{"compound": "monoclinic KH2F3", "space_group": "C2/c", "method": "r2SCAN shifted to the HSE06 gap", "refractive index (589 nm, 8° from c)": 1.32, "refractive index along the b axis at 589 nm": 1.36, "refractive index at 589 nm nearly parallel to a*": 1.37, "experiment": "KH2F3 (phase not stated): refractive index 1.305 (at 589 nm, least principal value)"}
{"compound": "trigonal KLiTeI6", "space_group": "P312", "method": "r2SCAN shifted to the HSE06 gap + SOC", "no(589 nm)": 3.48, "refractive index for 589 nm light polarised parallel to the c-axis": 3.07}
{"compound": "triclinic Tl2Al2O(PO4)2", "space_group": "P-1", "method": "r2SCAN shifted to the HSE06 gap", "n(589 nm) at 28° from the a axis": 1.74, "refractive index (589 nm, 46° from c)": 1.75, "refractive index at 589 nm nearly normal to the ac plane": 1.79}
{"compound": "orthorhombic AgHg2O2(NO3)", "space_group": "Pnma", "method": "r2SCAN+rVV10 shifted to the HSE06 gap", "refractive index n along [100] at λ = 589 nm": 2.22, "refractive index along the b axis at 589 nm": 2.40, "refractive index for 589 nm light polarised parallel to the c-axis": 2.21}
{"compound": "tetragonal AgBiS2", "space_group": "I41/amd", "method": "r2SCAN shifted to the HSE06 gap", "no(589 nm)": 4.24, "refractive index for 589 nm light polarised parallel to the c-axis": 4.22}
{"compound": "monoclinic K2CdHfS4", "space_group": "P2/m", "method": "r2SCAN shifted to the HSE06 gap", "principal refractive index at 589 nm (axis nearly normal to the ab plane)": 2.31, "n(589 nm) at 3° from the a axis": 2.60, "refractive index along the b axis at 589 nm": 2.72}
{"compound": "monoclinic SbS2", "space_group": "P21", "method": "r2SCAN+rVV10 shifted to the HSE06 gap", "refractive index along the b axis at 589 nm": 3.42, "refractive index at 589 nm nearly parallel to a*": 3.93, "refractive index (589 nm, 7° from c)": 4.09}
{"compound": "C3H2AgN3O2", "space_group": "P21/c", "method": "r2SCAN+rVV10 shifted to the HSE06 gap", "refractive index for 589 nm light polarised parallel to the c-axis": 1.67, "refractive index along the b axis at 589 nm": 2.17, "index of refraction for 589 nm light polarized perpendicular to the bc-plane": 2.22}
{"compound": "Lu(HSeO3)(SeO3)·2H2O", "space_group": "P212121", "method": "r2SCAN+rVV10 shifted to the HSE06 gap", "refractive index n along [100] at λ = 589 nm": 1.80, "refractive index along the b axis at 589 nm": 1.78, "refractive index for 589 nm light polarised parallel to the c-axis": 1.76}
{"compound": "monoclinic Ba2ThCd2Sb4", "space_group": "C2/m", "method": "r2SCAN shifted to the HSE06 gap + SOC", "refractive index (589 nm, 34° from c)": 3.84, "n(589 nm) at 54° from the a axis": 4.22, "refractive index along the b axis at 589 nm": 4.70}
{"compound": "orthorhombic NaNpO2(OH)2", "space_group": "P212121", "method": "r2SCAN shifted to the HSE06 gap", "refractive index n along [100] at λ = 589 nm": 1.96, "refractive index along the b axis at 589 nm": 1.74, "refractive index for 589 nm light polarised parallel to the c-axis": 1.76}
{"compound": "monoclinic Tl3Nd2DyS6", "space_group": "C2/m", "method": "r2SCAN+rVV10 shifted to the HSE06 gap", "refractive index along the b axis at 589 nm": 2.76, "refractive index n along [100] at λ = 589 nm": 2.76, "refractive index at 589 nm normal to the ab plane": 2.82}
{"compound": "monoclinic K2Pt(NO2)4Cl2", "space_group": "P21/c", "method": "r2SCAN shifted to the HSE06 gap", "refractive index along the b axis at 589 nm": 1.86, "refractive index (589 nm, 39° from c)": 1.89, "n(589 nm) at 12° from the a axis": 2.06, "experiment": "K2Pt(NO2)4Cl2 (phase not stated): refractive index 1.81 (single crystal, greatest principal value, isomer with Cl trans to NO2)"}
{"compound": "Rb2NpBr4F2", "space_group": "C2/m", "method": "r2SCAN+rVV10 shifted to the HSE06 gap", "refractive index (589 nm, 50° from c)": 1.68, "n(589 nm) at 38° from the a axis": 1.79, "refractive index along the b axis at 589 nm": 1.81}
{"compound": "triclinic Gd3BiO7", "space_group": "P-1", "method": "r2SCAN shifted to the HSE06 gap", "refractive index at 589 nm normal to the ab plane": 2.14, "n(589 nm) at 31° from the a axis": 2.17, "real part of the refractive index at 589 nm with the electric field 23° off the b axis": 2.21}
{"compound": "trigonal KNiCoCl6", "space_group": "P312", "method": "r2SCAN+U+rVV10 shifted to the HSE06 gap", "no(589 nm)": 1.98, "refractive index for 589 nm light polarised parallel to the c-axis": 1.89}
{"compound": "rhombohedral PrUO4", "space_group": "R-3m", "method": "r2SCAN+U shifted to the HSE06 gap", "no(589 nm)": 2.24, "refractive index for 589 nm light polarised parallel to the c-axis": 2.26}
{"compound": "LiTlCdO3", "space_group": "P21/m", "method": "r2SCAN shifted to the HSE06 gap", "refractive index along the b axis at 589 nm": 2.45, "n(589 nm) at 6° from the a axis": 2.46, "principal refractive index at 589 nm (axis nearly normal to the ab plane)": 2.68}
{"compound": "tetragonal Ga2SbS4", "space_group": "P4/nnc", "method": "r2SCAN shifted to the HSE06 gap", "no(589 nm)": 2.89, "refractive index for 589 nm light polarised parallel to the c-axis": 2.73}
{"compound": "monoclinic FrRbSnO3", "space_group": "C2/c", "method": "r2SCAN shifted to the HSE06 gap", "n(589 nm) at 3° from the a axis": 1.80, "refractive index along the b axis at 589 nm": 1.84, "principal refractive index at 589 nm (axis nearly normal to the ab plane)": 1.86}
{"compound": "Mn(OH)Br", "space_group": "P63mc", "method": "r2SCAN+U+rVV10 shifted to the HSE06 gap", "no(589 nm)": 1.94, "refractive index for 589 nm light polarised parallel to the c-axis": 1.97}
{"compound": "K3Y3TiSe8", "space_group": "R-3m", "method": "r2SCAN+rVV10 shifted to the HSE06 gap", "no(589 nm)": 2.90, "refractive index for 589 nm light polarised parallel to the c-axis": 2.53}
{"compound": "triclinic C13H15N3O8", "space_group": "P-1", "method": "r2SCAN+rVV10 shifted to the HSE06 gap", "refractive index (589 nm, 25° from c)": 1.50, "n(589 nm) at 26° from the a axis": 1.87, "real part of the refractive index at 589 nm with the electric field 43° off the b axis": 1.91}
{"compound": "triclinic Sr4Fe2WMoO12", "space_group": "P-1", "method": "r2SCAN+U shifted to the HSE06 gap", "refractive index (589 nm, 32° from c)": 0.67, "refractive index at 589 nm nearly parallel to a*": 1.71, "real part of the refractive index at 589 nm with the electric field 31° off the b axis": 1.94}
{"compound": "tetragonal NaCaOF", "space_group": "P4/mmm", "method": "r2SCAN shifted to the HSE06 gap", "no(589 nm)": 1.66, "refractive index for 589 nm light polarised parallel to the c-axis": 1.57}
{"compound": "monoclinic Na5BiO5", "space_group": "C2/m", "method": "r2SCAN shifted to the HSE06 gap", "n(589 nm) at 9° from the a axis": 1.93, "refractive index along the b axis at 589 nm": 1.94, "principal refractive index at 589 nm (axis nearly normal to the ab plane)": 1.96}
{"compound": "orthorhombic Cs2PbO3", "space_group": "Cmcm", "method": "r2SCAN shifted to the HSE06 gap", "refractive index n along [100] at λ = 589 nm": 1.99, "refractive index along the b axis at 589 nm": 2.02, "refractive index for 589 nm light polarised parallel to the c-axis": 2.03}
{"compound": "V2O3(SeO4)2", "space_group": "C2/c", "method": "r2SCAN shifted to the HSE06 gap", "refractive index along the b axis at 589 nm": 2.04, "refractive index for 589 nm light polarised parallel to the c-axis": 2.04, "index of refraction for 589 nm light polarized perpendicular to the bc-plane": 2.23}
{"compound": "orthorhombic CsCuZrSeS2", "space_group": "Cmcm", "method": "r2SCAN+rVV10 shifted to the HSE06 gap", "refractive index n along [100] at λ = 589 nm": 3.05, "refractive index along the b axis at 589 nm": 2.63, "refractive index for 589 nm light polarised parallel to the c-axis": 3.59}
{"compound": "monoclinic Li2Fe3SnO8", "space_group": "Cc", "method": "r2SCAN+U shifted to the HSE06 gap", "n(589 nm) at 32° from the a axis": 1.77, "refractive index (589 nm, 31° from c)": 2.05, "refractive index along the b axis at 589 nm": 2.53}
{"compound": "tetragonal Fr2IF", "space_group": "P4/nmm", "method": "r2SCAN+rVV10 shifted to the HSE06 gap", "no(589 nm)": 1.74, "refractive index for 589 nm light polarised parallel to the c-axis": 1.73}
{"compound": "C14H17NO", "space_group": "P-1", "method": "r2SCAN+rVV10 shifted to the HSE06 gap", "real part of the refractive index at 589 nm with the electric field 23° off the b axis": 1.63, "refractive index (589 nm, 14° from c)": 1.87, "n(589 nm) at 28° from the a axis": 2.01}